Calculated properties

CoCu in C2/m
functional: PET-OMat-S (machine-learned potential)
V/N: 11 Å³/atom